First-principles data

1. AlIn3N4 in #8: r²SCAN calculated bandgap energy 0.73 eV